Relaxed structures from a DFT study of Co on Al's site in InAlP2 (P-4m2)

They can include metastable forms and reference structures, such as a clean host or a free molecule. Learned potentials proposed many of the starting structures, and made any amorphous part.

A periodic cell (Al11CoIn12P24, net moment 4 μB), relaxed in HSE06:
48
Lattice="-4.0164 -8.0328 -5.6938 4.0164 -8.0328 5.6938 -8.0328 4.0164 5.6938" pbc="T T T"
In -4.011 -8.022 -5.68
Co -2.013 -6.024 -2.855
Al -6.032 -6.022 -2.837
P -6.028 -8.039 -1.554
P -2.019 -8.016 -1.595
P -2.012 -4.031 -1.6
P -2.006 -12.052 -1.545
P -6.032 -4.009 -1.542
In 0.004 -12.06 0.014
In -8.029 -8.031 0.003
In -4.011 -8.027 -0.015
In -8.037 -4.002 0.023
In -4.006 -4.021 -0.015
In -0.017 -4.017 -0.02
P -4.015 -10.038 1.54
P -0.006 -10.035 1.541
P -4.01 -6.023 1.541
P -0.005 -6.024 1.536
P -4.013 -2.01 1.538
P -0.001 -2.014 1.544
P 0.012 -14.057 1.596
P -8.027 -6.025 1.553
P -8.055 -2.001 1.598
Al -6.023 -10.036 2.846
Al -2.01 -10.04 2.847
Al 2.004 -10.033 2.845
Al -10.04 -6.029 2.844
Al -6.017 -6.03 2.849
Al -2.008 -6.027 2.849
Al 2.002 -6.024 2.844
Al -6.019 -2.008 2.845
Al -2.008 -2.011 2.841
P -2.012 -8.037 4.148
P 2.012 -8.026 4.148
P -6.021 -4.019 4.14
P -2.005 -4.016 4.14
P -6.022 0 4.146
P -6.022 -12.04 4.152
P -6.023 -8.036 4.154
In -4.017 -8.036 5.712
In 0.001 -8.028 5.694
In -8.045 -4.012 5.67
In -4.011 -4.016 5.693
In 0.001 -4.021 5.696
P -4.017 -6.018 7.248
P -0.005 -6.024 7.249
P -4.02 -2.008 7.244
Al -2.01 -6.02 8.551

A periodic cell (Al11CoIn12P24, charge +2, net moment 2 μB), relaxed in HSE06:
48
Lattice="-4.0164 -8.0328 -5.6938 4.0164 -8.0328 5.6938 -8.0328 4.0164 5.6938" pbc="T T T"
Al -6.077 -6.021 -2.815
P -6.034 -8.044 -1.551
P -2.038 -8.025 -1.619
P -2.043 -4.014 -1.617
P -2.004 -12.066 -1.525
P -6.037 -4.002 -1.541
In -4.025 -12.043 0.007
In -4.022 -8.029 -0.025
In -12.037 -4.007 0.011
In -8.033 -3.992 0.004
In -4.025 -4.029 -0.015
P -4.015 -10.03 1.542
P -0.02 -10.029 1.544
P -4.016 -6.034 1.531
P 0.002 -6.03 1.539
P -3.985 -2.016 1.528
P -0.01 -2.017 1.546
P -8.022 -6.026 1.568
P 0.012 -14.046 1.689
P -8.038 -1.998 1.673
Al -2.027 -10.031 2.849
Al -10.048 -6.059 2.828
Al -5.998 -6.03 2.846
Al -2.017 -6.028 2.829
Al 2.004 -6.028 2.842
Co -10.047 -2.003 2.829
Al -5.961 -2.008 2.843
Al -6.003 -10.034 2.854
Al -2.012 -2.021 2.85
P -2.004 -8.03 4.145
P -6.018 -4.021 4.134
P -1.998 -4.031 4.135
P -6.03 0 4.143
P -6.021 -12.036 4.167
P -6.018 -8.037 4.164
P 2.008 -8.02 4.168
In -8.045 -4 5.635
In -8.059 -0.017 5.642
In -8.017 -8.035 5.702
In -4.004 -8.039 5.681
In -0.009 -8.028 5.702
In -4.005 -4.013 5.659
In -4.022 -0.009 5.669
P -0.011 -6.015 7.239
P -4.006 -6.019 7.265
P -4.005 -2.011 7.266
Al -6.038 -5.99 8.518
Al -1.99 -6.02 8.557

A periodic cell (Al11CoIn12P24, charge +1, net moment 3 μB), relaxed in HSE06 with forces of up to 0.15 eV/Å left:
48
Lattice="-4.0164 -8.0328 -5.6938 4.0164 -8.0328 5.6938 -8.0328 4.0164 5.6938" pbc="T T T"
Al -6.051 -6.024 -2.823
P -6.029 -8.044 -1.555
P -2.013 -7.992 -1.631
P -2.029 -4.03 -1.588
P -2.007 -12.043 -1.541
P -6.031 -4.01 -1.544
In -4.018 -8.01 -0.025
In -8.035 -4.01 0.014
In -4.022 -4.019 0.001
P -4.012 -10.024 1.529
P -0.017 -10.038 1.549
P -8.018 -6.032 1.543
P -4.015 -6.029 1.542
P -0.008 -6.028 1.547
P -4.009 -2.011 1.541
P -0.012 -2.008 1.535
P 0.018 -14.063 1.63
P -8.049 -2.029 1.628
Al -6.019 -10.04 2.844
Al -10.036 -6.035 2.794
Al -6.018 -6.031 2.848
Co -10.035 -1.979 2.817
Al -2.011 -2.02 2.849
Al -2.027 -10.04 2.855
Al -2.019 -6.039 2.856
Al -5.996 -2.006 2.861
P -6.017 -12.038 4.15
P -6.015 -4.025 4.146
P -2.007 -4.028 4.14
P -6.026 0 4.149
P -6.018 -8.041 4.157
P -2.019 -8.047 4.16
P 2.002 -8.015 4.156
In -8.025 -12.041 5.685
In -8.019 -8.028 5.686
In -4.027 -8.026 5.717
In -0.007 -8.029 5.704
In -8.029 -3.998 5.658
In -4.005 -4.024 5.702
In -0.005 -4.012 5.695
In -8.047 -0.01 5.67
In -4.015 -0.012 5.694
P -0.004 -6.015 7.239
P -4.013 -2.011 7.246
P -4.011 -6.027 7.264
Al -6.025 -6.005 8.538
Al -6.021 -2.01 8.527
Al -1.997 -6.022 8.559

A periodic cell (Al11CoIn12P24, charge +1, net moment 5 μB), relaxed in HSE06 with forces of up to 0.11 eV/Å left:
48
Lattice="-4.0164 -8.0328 -5.6938 4.0164 -8.0328 5.6938 -8.0328 4.0164 5.6938" pbc="T T T"
Al -2.022 -10.044 -2.837
Al -6.022 -6.032 -2.84
Co -2.016 -6.022 -2.829
P -2.029 -8.03 -1.565
P -1.997 -4.021 -1.569
P -1.999 -12.058 -1.538
P -6.03 -8.035 -1.536
P -6.027 -4.006 -1.542
In -0.01 -16.048 0.012
In -4.007 -8.037 -0.006
In -0.018 -8.013 -0.022
In -8.048 -4.006 -0.025
In -4.005 -4.028 -0.015
In -0.019 -3.996 -0.008
P -4.016 -10.047 1.546
P -0.004 -10.038 1.537
P -0.001 -6.015 1.544
P -4.012 -2.013 1.54
P 0.028 -14.057 1.602
P -8.035 -6.012 1.566
P -4.004 -6.027 1.552
P -8.065 -2.002 1.605
P -0.007 -1.999 1.561
Al -6.018 -10.039 2.836
Al -2.008 -10.042 2.832
Al 1.998 -10.041 2.847
Al -6.007 -6.021 2.841
Al -2.001 -6.02 2.845
Al -6.011 -1.997 2.846
Al -2.013 -2.007 2.849
Al 1.993 -6.029 2.851
P -6.038 -12.039 4.139
P -6.027 -8.037 4.139
P -2.001 -8.04 4.145
P 2.014 -8.034 4.147
P -6.033 -4.015 4.135
P -6.031 0.008 4.141
P -2.007 -4.015 4.154
In -8.021 -8.046 5.702
In -4.007 -8.044 5.658
In 0.007 -8.032 5.689
In -4.023 -4.02 5.668
In 0.006 -4.024 5.693
In -4.025 0 5.675
P -4.012 -6.036 7.25
P 0.01 -6.029 7.246
P -4.025 -2.008 7.251
Al -1.992 -6.02 8.543

A periodic cell (Al11CoIn12P24, charge +1, net moment 1 μB), relaxed in HSE06:
48
Lattice="-4.0164 -8.0328 -5.6938 4.0164 -8.0328 5.6938 -8.0328 4.0164 5.6938" pbc="T T T"
Al -6.072 -6.023 -2.821
P -6.042 -8.048 -1.56
P -2.027 -8.019 -1.615
P -2.017 -4.024 -1.62
P -2.01 -12.059 -1.532
P -6.051 -4.003 -1.541
In -8.03 -8.031 0.013
In -4.031 -8.024 -0.027
In -12.039 -4.003 0.012
In -8.044 -4.004 0.049
In -4.028 -4.039 -0.022
P -4.017 -10.035 1.531
P -0.017 -10.027 1.537
P -4.011 -6.032 1.536
P -0.005 -6.031 1.538
P -3.999 -2.017 1.517
P -0.004 -2.022 1.538
P -8.015 -6.029 1.565
P -0.004 -14.054 1.655
P -8.041 -1.991 1.653
Al -2.025 -10.037 2.849
Al -10.032 -6.051 2.813
Co -10.042 -2.006 2.817
Al -5.984 -2.006 2.848
Al -2.013 -2.018 2.84
Al -6.019 -10.03 2.85
Al -6.008 -6.032 2.857
Al -2.015 -6.033 2.853
P -6.001 -4.017 4.14
P -2.005 -4.019 4.129
P -6.006 0.001 4.145
P -6.017 -12.027 4.17
P -6.017 -8.04 4.173
P -2.017 -8.045 4.151
P 2.012 -8.029 4.153
In -8.031 -3.998 5.636
In -8.035 -0.015 5.646
In -8.023 -8.042 5.704
In -4.016 -8.028 5.729
In -0.006 -8.026 5.692
In -3.999 -4.007 5.696
In -0.013 -4.024 5.698
P -4.004 -6.006 7.249
P -0.019 -6.024 7.247
P -4.012 -2.005 7.251
Al -6.018 -5.998 8.496
Al -6.021 -2.009 8.522
Al -2.01 -6.012 8.562

A periodic cell (Al11CoIn12P24, charge +2), relaxed in DD-RSH-CAM with forces of up to 0.13 eV/Å left:
48
Lattice="-4.0164 -8.0328 -5.6938 4.0164 -8.0328 5.6938 -8.0328 4.0164 5.6938" pbc="T T T"
Al -6.055 -6.018 -2.8
Co -2.016 -6 -2.807
P -2.043 -8.001 -1.702
P -2.047 -3.993 -1.739
P -6.041 -8.057 -1.586
P -1.999 -12.049 -1.546
P -6.053 -3.996 -1.545
In -4.019 -12.038 -0.007
In -4.028 -8.026 -0.034
In -8.049 -3.973 0.047
In -4.018 -4.03 -0.035
P -3.999 -10.029 1.529
P -0.008 -9.983 1.526
P -4.004 -6.026 1.517
P -0.026 -6.006 1.516
P -4.017 -2.021 1.512
P -0.03 -2.012 1.521
P -8.02 -6.027 1.555
P 0.058 -13.997 1.714
P -8.103 -1.986 1.719
Al -6.011 -10.026 2.826
Al -2.012 -10.024 2.846
Al -10.051 -6.06 2.778
Al -6.004 -6.041 2.84
Al -2.032 -2.031 2.829
Al -2.024 -6.033 2.851
Al -5.993 -2.033 2.865
P -6.007 -4.034 4.131
P -1.995 -4.023 4.121
P -6.01 -0.001 4.111
P -6.015 -12.01 4.16
P -6.011 -8.041 4.157
P -2.015 -8.044 4.153
P 2.008 -7.981 4.153
In -8.066 -3.973 5.606
In -8.052 -0.004 5.615
In -8.017 -11.999 5.704
In -8.014 -8.005 5.692
In -4.023 -8.024 5.721
In -0.01 -8.019 5.699
In -3.994 -4.014 5.675
In -4.007 -0.009 5.692
P 0.017 -6.008 7.242
P -4.015 -2.008 7.243
P -3.974 -5.994 7.257
Al -6.004 -5.921 8.473
Al -6.033 -1.986 8.501
Al -1.971 -6.002 8.559

A periodic cell (Al11CoIn12P24, charge +2), relaxed in DD-RSH-CAM:
48
Lattice="-4.0164 -8.0328 -5.6938 4.0164 -8.0328 5.6938 -8.0328 4.0164 5.6938" pbc="T T T"
Al -6.082 -6.014 -2.844
P -2.031 -12.06 -1.556
P -2.034 -8.074 -1.591
P -6.04 -8.022 -1.569
P -6.019 -3.999 -1.576
P -2.025 -3.948 -1.596
In -8.029 -8.024 0.014
In -4.029 -8.03 -0.011
In -8.023 -4.008 0.028
In -4.028 -4.011 0.004
P -0.016 -10.036 1.544
P -4.021 -6.023 1.529
P -0.009 -6.012 1.538
P -3.989 -1.992 1.531
P -0.059 -14.052 1.571
P -4.02 -10.031 1.551
P -8.014 -6.02 1.557
P -7.961 -1.987 1.56
P -0.003 -1.99 1.564
Al -2.023 -10.017 2.841
Al -10.025 -6.057 2.823
Al -6.012 -6.019 2.849
Al -2.024 -6.01 2.829
Co -10.036 -1.996 2.816
Al -6.018 -10.027 2.851
Al -5.968 -1.993 2.858
Al -2.01 -1.999 2.859
P -6 -12.041 4.139
P -6.014 -8.024 4.144
P -2.011 -8.016 4.123
P 1.998 -8.002 4.125
P -6.013 -4.007 4.127
P -2.017 -4.013 4.12
P -6.015 0.01 4.138
In -8.03 -4.001 5.645
In -8.032 -8.023 5.66
In -4.01 -8.002 5.702
In -0.008 -8.019 5.682
In -4.005 -3.994 5.699
In -0.02 -3.999 5.696
In -8.044 0.021 5.651
P -4.007 -6 7.246
P -0.029 -6.015 7.221
P -4.007 -1.995 7.256
Al -6.019 -5.971 8.499
Al -2.007 -6.016 8.548
Al -6.02 -1.994 8.502
In -4.006 -4.015 11.347

A periodic cell (Al11CoIn12P24, charge +1, net moment 1 μB), relaxed in DD-RSH-CAM:
48
Lattice="-4.0164 -8.0328 -5.6938 4.0164 -8.0328 5.6938 -8.0328 4.0164 5.6938" pbc="T T T"
Al -6.08 -6.024 -2.852
P -2.018 -12.068 -1.554
P -2.01 -8.098 -1.562
P -6.025 -8.034 -1.56
P -6.028 -4.017 -1.565
P -2.022 -3.939 -1.561
In -8.023 -8.031 0.005
In -4.017 -8.038 -0.016
In -8.012 -4 0.033
In -4.027 -4.018 -0.007
P -4.018 -6.033 1.533
P 0.007 -6.023 1.544
P -3.971 -2.002 1.534
P -0.054 -14.055 1.597
P -4.027 -10.039 1.553
P -0.009 -10.048 1.554
P -8.008 -6.026 1.558
P -7.96 -2 1.592
P 0.007 -1.995 1.567
Al -2.025 -10.04 2.847
Al -10.015 -6.061 2.823
Al -2.015 -6.026 2.827
Co -10.031 -2.001 2.834
Al -5.96 -1.996 2.837
Al -6.015 -10.036 2.873
Al -6.007 -6.025 2.851
Al -2.001 -2.013 2.858
P -2.012 -8.032 4.124
P 1.995 -8.015 4.136
P -6.001 -4.009 4.129
P -2 -4.028 4.125
P -6.015 0.002 4.147
P -6.007 -12.047 4.161
P -6.007 -8.028 4.161
In -8.014 -4.017 5.649
In -8.031 -8.042 5.672
In -4 -8.03 5.717
In -0.013 -8.024 5.685
In -3.998 -4.008 5.695
In -0.008 -4.013 5.697
In -8.039 0.016 5.654
P -4.007 -6.011 7.248
P -0.037 -6.019 7.236
P -3.992 -2.004 7.254
Al -6.015 -5.986 8.512
Al -6.005 -2.006 8.51
Al -2.016 -6.021 8.558
In -4.015 -4.003 11.363

A periodic cell (Al11CoIn12P24, net moment 2 μB), relaxed in DD-RSH-CAM:
48
Lattice="-4.0164 -8.0328 -5.6938 4.0164 -8.0328 5.6938 -8.0328 4.0164 5.6938" pbc="T T T"
Al -6.052 -6.028 -2.872
P -2.021 -12.056 -1.564
P -6.025 -8.026 -1.556
P -6.023 -4.031 -1.568
P -2.017 -8.082 -1.52
P -2.015 -3.977 -1.528
In -8.03 -8.028 0.003
In -4.019 -8.037 0.006
In -8.012 -3.992 0.006
In -4.017 -3.999 0
P -4.016 -6.018 1.548
P -0.002 -6.019 1.543
P -0.041 -14.057 1.564
P -0.001 -10.059 1.564
P -4.025 -10.049 1.562
P -8.021 -6.018 1.555
P -7.983 -2.011 1.562
P -3.997 -1.999 1.566
P 0.01 -1.985 1.564
Al -10.026 -6.026 2.835
Al -2.01 -6.027 2.842
Co -10.033 -1.999 2.84
Al -6.007 -2.001 2.835
Al -2.017 -10.051 2.853
Al -6.03 -10.046 2.855
Al 2.013 -10.038 2.855
Al -6.017 -6.029 2.85
Al -1.997 -2.002 2.854
P -6.018 -8.038 4.149
P -2.007 -8.034 4.124
P 1.993 -8.018 4.129
P -6.014 -4.018 4.137
P -2.006 -4.017 4.132
P -6.02 0.003 4.143
P -6.023 -12.042 4.152
In -4 -8.055 5.706
In -8.042 -8.047 5.67
In -0.01 -8.035 5.696
In 4 -8.011 5.676
In -8.032 -4.022 5.67
In -4.012 -4.023 5.696
In -0.006 -4.018 5.696
In -8.04 0.022 5.678
P -0.037 -6.025 7.246
P -4.016 -2.008 7.249
P -4.023 -6.028 7.251
Al -6.029 -2.011 8.517
Al -2.026 -6.019 8.556

A periodic cell (Al11CoIn12P24, charge -1, net moment 3 μB), relaxed in DD-RSH-CAM:
48
Lattice="-4.0164 -8.0328 -5.6938 4.0164 -8.0328 5.6938 -8.0328 4.0164 5.6938" pbc="T T T"
Al -6.039 -6.032 -2.884
Al -2 -10.042 -2.818
P -2.016 -12.06 -1.568
P -6.016 -8.029 -1.554
P -6.012 -4.034 -1.572
P -2.004 -8.077 -1.539
P -2.01 -3.969 -1.544
In -0.027 -16.039 0.014
In -0.021 -12.071 0.007
In -4.013 -12.046 0.003
In -0.024 -8.06 -0.003
In -8.029 -8.025 -0.002
In -3.989 -8.05 -0.004
In -8.004 -3.988 0.004
In -3.993 -3.996 -0.01
In -0.033 -3.987 -0.003
P -0.048 -14.053 1.54
P -8.034 -6.015 1.55
P -4.024 -6.023 1.542
P 0.01 -6.022 1.527
P -7.976 -2.009 1.546
P 0.001 -10.057 1.561
P -4.034 -10.044 1.574
P -3.993 -2.001 1.565
P 0.024 -1.992 1.56
Al -2.007 -10.047 2.849
Al -6.026 -6.024 2.849
Al -2 -6.017 2.814
Al 2.001 -6.026 2.84
Co -10.038 -2.008 2.848
Al -6.007 -1.998 2.831
Al -1.983 -2.001 2.844
Al -6.032 -10.05 2.878
Al 2 -10.037 2.871
P -2.004 -8.016 4.115
P 1.999 -8.021 4.127
P -6.031 -4.01 4.139
P -2.005 -4.018 4.132
P -6.032 -12.061 4.166
P -6.024 -8.029 4.151
P -6.037 0.004 4.152
In -3.995 -8.061 5.701
In -0.002 -8.034 5.691
In -4.019 -4.019 5.692
P -4.035 -6.03 7.24
P -0.04 -6.024 7.248
P -4.013 -2.006 7.249
Al -2.037 -6.024 8.549

A periodic cell (Al11CoIn12P24, charge -2, net moment 2 μB), relaxed in DD-RSH-CAM:
48
Lattice="-4.0164 -8.0328 -5.6938 4.0164 -8.0328 5.6938 -8.0328 4.0164 5.6938" pbc="T T T"
Al -6.052 -6.03 -2.897
Al -2 -10.011 -2.786
P -2.015 -12.058 -1.566
P -1.999 -8.006 -1.593
P -6.018 -4.039 -1.569
P -2.006 -4.044 -1.598
P -6.015 -8.021 -1.547
In -0.039 -16.021 0.039
In -0.032 -12.088 0.033
In -4.012 -12.042 0.007
In -3.947 -8.054 -0.037
In -0.059 -8.064 -0.03
In -8.028 -8.018 0.004
In -7.99 -3.971 0.031
In -3.956 -3.99 -0.045
In -0.066 -3.979 -0.033
P -4.021 -6.022 1.522
P 0.002 -6.019 1.513
P -0.059 -14.053 1.57
P -4.032 -10.038 1.579
P 0.004 -10.048 1.562
P -8.027 -6.018 1.568
P -7.974 -2.01 1.581
P -3.97 -2.008 1.57
P 0.036 -1.997 1.561
Co -10.045 -2.01 2.735
Al -2.004 -6.02 2.807
Al 1.986 -6.023 2.835
Al -5.997 -2.002 2.817
Al -1.965 -1.994 2.849
Al -2.001 -10.053 2.853
Al 1.988 -10.069 2.909
Al -6.03 -10.05 2.888
Al -6.01 -6.027 2.853
P -2.008 -8.015 4.12
P 1.998 -8.02 4.124
P -6.027 -4.012 4.144
P -2.006 -4.021 4.135
P -6.033 -12.054 4.187
P -6.026 -8.031 4.168
P -6.032 -0.001 4.156
In -3.99 -8.081 5.728
In -0.001 -8.041 5.694
In -4.021 -4.027 5.7
P -0.066 -6.024 7.246
P -4.045 -6.03 7.258
P -4.015 -2.006 7.255
Al -2.048 -6.019 8.567

A periodic cell (Al11CoIn12P24, charge -2, net moment 2 μB), relaxed in DD-RSH-CAM:
48
Lattice="-4.0164 -8.0328 -5.6938 4.0164 -8.0328 5.6938 -8.0328 4.0164 5.6938" pbc="T T T"
Al -6.033 -6.028 -2.879
Al -2.006 -10.042 -2.822
P -2.022 -12.062 -1.57
P -6.019 -8.025 -1.558
P -6.014 -4.031 -1.573
P -2.009 -8.074 -1.539
P -2.01 -3.975 -1.542
In -0.022 -12.063 0
In -4.02 -12.043 0.003
In -3.997 -8.054 0.001
In -0.019 -8.058 -0.003
In -8.024 -8.028 0.003
In -8.003 -3.999 0.004
In -4 -3.995 -0.006
In -0.024 -3.986 -0.003
P -0.04 -14.056 1.534
P -4.025 -6.023 1.537
P -0.006 -6.021 1.528
P -7.985 -2.008 1.542
P 0.008 -10.053 1.563
P -4.026 -10.047 1.579
P -8.033 -6.021 1.557
P -4.001 -1.999 1.567
P 0.012 -1.994 1.563
Al -2.002 -10.047 2.849
Al -6.021 -6.024 2.849
Al -2.01 -6.021 2.82
Al 1.992 -6.024 2.828
Co -10.039 -2.009 2.843
Al -6.013 -2.004 2.836
Al -6.027 -10.046 2.876
Al 2.005 -10.038 2.871
Al -1.992 -2.002 2.852
P -2.006 -8.021 4.114
P 1.995 -8.018 4.123
P -6.026 -4.015 4.141
P -2.009 -4.021 4.128
P -6.026 -12.055 4.16
P -6.024 -8.028 4.15
P -6.028 0 4.15
In -3.994 -8.05 5.698
In -0.008 -8.033 5.691
In 3.992 -8.015 5.697
In -4.013 -4.017 5.696
P -4.021 -6.025 7.249
P -0.03 -6.022 7.244
P -4.011 -2.006 7.257
Al -2.022 -6.024 8.555

A periodic cell (Al11CoIn12P24, charge +4), relaxed in DD-RSH-CAM:
48
Lattice="-4.0164 -8.0328 -5.6938 4.0164 -8.0328 5.6938 -8.0328 4.0164 5.6938" pbc="T T T"
P -3.876 -5.989 -3.927
Al -6.001 -6.018 -2.791
Co -2.011 -6.02 -2.677
P -2.036 -8.059 -1.681
P -2.042 -3.987 -1.703
P -6.036 -8.064 -1.559
P -1.988 -12.081 -1.527
P -6.048 -3.987 -1.518
In -4.021 -8.039 -0.056
In -8.064 -3.995 0.014
In -4.014 -4.039 -0.044
P -4.003 -6.042 1.544
P -0.005 -6.024 1.538
P -0.036 -2.023 1.547
P -3.997 -10.038 1.557
P -0.01 -10.013 1.551
P -8.029 -6.035 1.564
P -4.04 -2.029 1.55
P -8.176 -1.994 1.743
Al -6.011 -10.029 2.835
Al -10.059 -6.104 2.793
Al -6.011 -6.038 2.836
Al -2.005 -6.047 2.834
Al -2.034 -2.035 2.83
Al -2.005 -10.03 2.851
Al -6.037 -2.025 2.864
P -6.016 -8.04 4.144
P -6.028 -4.037 4.128
P -2.003 -4.039 4.134
P -6.033 0.007 4.117
P -6.021 -12.017 4.151
P -2.022 -8.044 4.176
P 2.022 -7.996 4.175
In -8.065 -3.999 5.616
In -4.011 -4.009 5.643
In -8.063 -0.016 5.619
In -8.006 -12.018 5.705
In -8.001 -8.031 5.696
In -4.04 -8.028 5.693
In -0.005 -8.026 5.68
In -0.001 -4.016 5.66
In -4.029 -0.016 5.657
P -3.977 -6.002 7.271
P 0.054 -6.012 7.275
P -4.008 -2.013 7.257
Al -6.015 -5.93 8.491
Al -6.027 -2.008 8.52
Al -1.961 -6.006 8.552

A periodic cell (Al11CoIn12P24, charge +4), relaxed in DD-RSH-CAM:
48
Lattice="-4.0164 -8.0328 -5.6938 4.0164 -8.0328 5.6938 -8.0328 4.0164 5.6938" pbc="T T T"
Al -6.069 -6.026 -2.828
P -2.027 -8.085 -1.594
P -6.046 -8.037 -1.556
P -6.022 -4.012 -1.559
P -2.013 -3.959 -1.597
P -2.016 -12.078 -1.55
In -4.023 -8.043 -0.042
In -8.026 -4.019 0.005
In -4.017 -4.026 -0.019
P -0.007 -6.021 1.548
P -0.047 -14.064 1.608
P -4.013 -10.048 1.581
P -0.01 -10.046 1.559
P -8.019 -6.025 1.586
P -4.014 -6.04 1.56
P -7.975 -1.99 1.601
P -3.991 -2.001 1.561
P -0.003 -2.001 1.582
Al -2.001 -10.037 2.85
Al -10.039 -6.073 2.847
Al -2.004 -6.027 2.837
Co -10.038 -2.005 2.845
Al -6.021 -10.033 2.865
Al -6.013 -6.033 2.865
Al -5.97 -2.003 2.88
Al -2 -2.01 2.861
P -2.009 -8.033 4.134
P 2.01 -8.01 4.138
P -6.027 -4.021 4.13
P -2.023 -4.026 4.127
P -6.02 0.003 4.145
P -6.009 -12.037 4.151
P -6.026 -8.036 4.152
In -8.035 -8.031 5.672
In -4.013 -8.01 5.666
In -0.001 -8.026 5.658
In -8.037 -4.007 5.656
In -4.017 -4.008 5.668
In -0.015 -4.014 5.653
In -8.047 0.011 5.665
In -4.02 0.001 5.695
P -4.01 -6.017 7.273
P -0.027 -6.017 7.263
P -4.012 -2.015 7.276
Al -6.031 -5.977 8.528
Al -6.034 -2.009 8.523
Al -2.012 -6.018 8.574
In -4.009 -4.024 11.364

A periodic cell (Al11CoIn12P24, charge -4), relaxed in DD-RSH-CAM:
48
Lattice="-4.0164 -8.0328 -5.6938 4.0164 -8.0328 5.6938 -8.0328 4.0164 5.6938" pbc="T T T"
Al -6.043 -6.013 -2.886
Al -2.015 -9.997 -2.821
P -2.013 -12.039 -1.576
P -6.026 -8.016 -1.569
P -2.01 -7.978 -1.624
P -2.002 -4.054 -1.63
P -6.025 -4.018 -1.578
In -3.957 -3.997 -0.064
In -0.039 -15.994 0.028
In -0.025 -12.098 0.029
In -4.017 -12.032 -0.004
In -8.022 -8.003 0.006
In -3.954 -8.034 -0.047
In -0.07 -8.049 -0.043
In -0.068 -3.978 -0.047
In -7.991 -3.939 0.033
P 0.004 -10.042 1.544
P -4.023 -6.012 1.525
P -0.001 -6.007 1.515
P -3.995 -2.008 1.54
P -0.034 -14.049 1.591
P -4.033 -10.018 1.557
P -8.021 -5.999 1.57
P -7.993 -1.989 1.595
P 0.002 -1.986 1.552
Co -10.042 -2.003 2.725
Al -2.007 -10.042 2.831
Al -2.007 -6.012 2.804
Al -6.002 -1.992 2.815
Al -2 -1.994 2.841
Al 1.995 -10.063 2.878
Al -6.019 -10.032 2.879
Al -6.007 -6.017 2.858
P -2.017 -8.014 4.09
P 1.994 -8.018 4.107
P -6.026 -3.998 4.134
P -2.016 -4.012 4.119
P -6.02 0.007 4.143
P -6.027 -12.035 4.174
P -6.013 -8.021 4.169
In -3.971 -8.073 5.725
In -0.017 -8.026 5.676
In -4.017 -4.013 5.696
P -0.037 -6.014 7.242
P -4.017 -6.015 7.261
P -4.002 -1.993 7.257
Al -6.039 -1.995 8.515
Al -2.019 -6.008 8.562

A periodic cell (Al11CoIn12P24, charge +3, net moment 1 μB), relaxed in DD-RSH-CAM:
48
Lattice="-4.0164 -8.0328 -5.6938 4.0164 -8.0328 5.6938 -8.0328 4.0164 5.6938" pbc="T T T"
Al -6.08 -6.018 -2.838
P -2.027 -12.064 -1.551
P -2.044 -8.079 -1.603
P -6.028 -8.03 -1.563
P -6.008 -3.999 -1.577
P -2.037 -3.942 -1.607
In -4.031 -12.032 0.005
In -4.022 -8.031 -0.002
In -8.01 -3.997 -0.003
In -4.023 -4.012 0.014
In -0.032 -3.993 -0.045
P -0.021 -10.034 1.544
P -4.018 -6.026 1.532
P -0.002 -6.011 1.534
P -3.984 -1.993 1.531
P -0.05 -14.053 1.595
P -4.018 -10.031 1.553
P -8.02 -6.027 1.568
P -7.964 -1.984 1.581
P -0.012 -1.989 1.562
Al -2.024 -10.015 2.84
Al -10.046 -6.065 2.834
Al -6 -6.02 2.842
Al -2.017 -6.014 2.818
Co -10.035 -1.995 2.828
Al -5.957 -1.992 2.846
Al -5.993 -10.025 2.864
Al -2.014 -2.006 2.856
P -6.007 -12.042 4.148
P -6.021 -8.017 4.149
P -2 -8.012 4.122
P 1.996 -7.996 4.135
P -6.034 -4.007 4.119
P -2.004 -4.02 4.118
P -6.038 0.013 4.135
In -8.047 -4 5.639
In -4.013 -3.998 5.642
In -8.034 -8.024 5.664
In -4 -8.01 5.663
In -0.007 -8.016 5.691
In -4.021 0.002 5.663
P -0.018 -6.009 7.226
P -4.006 -5.994 7.267
P -3.996 -2.003 7.278
Al -6.039 -5.961 8.517
Al -1.985 -6.012 8.546
Al -6.031 -1.994 8.519
In -4.011 -4.007 11.354

A periodic cell (Al11CoIn12P24, net moment 4 μB), relaxed in DD-RSH-CAM:
48
Lattice="-4.0164 -8.0328 -5.6938 4.0164 -8.0328 5.6938 -8.0328 4.0164 5.6938" pbc="T T T"
In -4.022 -8.028 -5.685
Al -6.059 -6.029 -2.85
P -2.015 -12.055 -1.554
P -2.014 -8.078 -1.558
P -6.029 -8.042 -1.564
P -6.027 -4.019 -1.562
P -2.019 -3.971 -1.564
In -0.009 -12.056 0.01
In -8.026 -8.032 0.003
In -4.018 -8.033 -0.011
In -8.021 -4.011 0.018
In -4.013 -4.01 -0.01
In -0.019 -4.004 -0.015
P -4.01 -6.021 1.542
P 0.004 -6.021 1.536
P -3.995 -2.001 1.544
P -0.058 -14.057 1.562
P -4.026 -10.043 1.554
P -0.006 -10.039 1.553
P -8.022 -6.028 1.562
P -7.983 -2.007 1.562
P 0.019 -2.007 1.557
Al -2.015 -10.042 2.845
Al -2.002 -6.022 2.836
Al 2.004 -6.021 2.847
Co -10.043 -2.007 2.833
Al -5.99 -2.002 2.839
Al -1.993 -2.011 2.834
Al -6.029 -10.04 2.861
Al 1.996 -10.019 2.858
Al -10.031 -6.045 2.852
Al -6.012 -6.032 2.85
P -2.009 -8.032 4.129
P 2.006 -8.018 4.135
P -6.015 -4.014 4.13
P -2.003 -4.015 4.129
P -6.026 -0.001 4.145
P -6.024 -12.045 4.159
P -6.026 -8.035 4.157
In -4.009 -8.027 5.707
In 0 -8.024 5.688
In -8.031 -4.019 5.677
In -4.006 -4.018 5.694
In -0.003 -4.024 5.699
P -4.03 -6.019 7.259
P -0.032 -6.027 7.256
P -4.02 -2.008 7.253
Al -2.026 -6.02 8.557
